Calculations on Li2MgCl4 (Pna21, orthorhombic) with r2SCAN, for one domain at 0 K yield a magnitude of the longitudinal piezoelectric coefficient d33 along c of 20.1 pC/N.
Calculations on LiCdPS4 (I-4) with r2SCAN, for one domain at 0 K yield a magnitude of the longitudinal piezoelectric coefficient d33 along c of 0.0 pC/N.
Calculations on LiAlCl4 (I-4, tetragonal) with r2SCAN+rVV10, for one domain at 0 K yield a magnitude of the longitudinal piezoelectric coefficient d33 along c of 0.0 pC/N.
Calculations on Sr4BiSbO (I4mm, tetragonal) with r2SCAN, for one domain at 0 K yield a magnitude of the longitudinal piezoelectric coefficient d33 along c of 22.4 pC/N.
With r2SCAN, for one domain at 0 K, we obtain for Ba3ZnO4 (R3m, rhombohedral) a magnitude of the longitudinal piezoelectric coefficient d33 along c of 10.2 pC/N.
With PBEsol, for one domain at 0 K, we obtain for Lu3AlS6 (R3, rhombohedral) a magnitude of the longitudinal piezoelectric coefficient d33 along c of 2.9 pC/N.
Calculations on Ca2MgN2 (Cmc21) with r2SCAN, for one domain at 0 K yield a magnitude of the longitudinal piezoelectric coefficient d33 along c of 6.7 pC/N.
With r2SCAN, for one domain at 0 K, we obtain for Li4Al3Ge3O12I (P-43n, cubic) a magnitude of the longitudinal piezoelectric coefficient d33 along c of 0.0 pC/N.
Calculations on wurtzite GaN with r2SCAN, for one domain at 0 K yield a magnitude of the longitudinal piezoelectric coefficient d33 along c of 2.5 pC/N.
Calculations on Ti(SeO3)2 (P21) with PBEsol, for one domain at 0 K yield a magnitude of the longitudinal piezoelectric coefficient d33 along c of 0.0 pC/N.
With r2SCAN+rVV10, for one domain at 0 K, we obtain for Na2LiPS4 (I-42m, tetragonal) a magnitude of the longitudinal piezoelectric coefficient d33 along c of 0.0 pC/N.
With PBEsol, for one domain at 0 K, we obtain for BaGaO(BO3) (P3) a magnitude of the longitudinal piezoelectric coefficient d33 along c of 72.4 pC/N.
With r2SCAN+rVV10, for one domain at 0 K, we obtain for chalcopyrite ZnGeP2 a magnitude of the longitudinal piezoelectric coefficient d33 along c of 0.0 pC/N.
With r2SCAN, for one domain at 0 K, we obtain for Rb3Nb(O2)4 (I-42m, tetragonal) a magnitude of the longitudinal piezoelectric coefficient d33 along c of 0.0 pC/N.
With a symmetry test for piezoelectricity, we obtain for Na3SeF (Pm-3m, cubic) a magnitude of the longitudinal piezoelectric coefficient d33 along c of 0.0 pC/N, a maximum thickness-extensional electromechanical coupling k_t² of 0.0 %, a maximum longitudinal piezoelectric strain coefficient of 0.0 pC/N, a maximum longitudinal piezoelectric stress coefficient of 0.00 C/m2, a maximum piezoelectric voltage constant g33 of 0 mV m/N and a hydrostatic piezoelectric coefficient dh of 0.0 pC/N.
Calculations on SrMgSbH (P3m1) with r2SCAN, for one domain at 0 K yield a magnitude of the longitudinal piezoelectric coefficient d33 along c of 39.1 pC/N.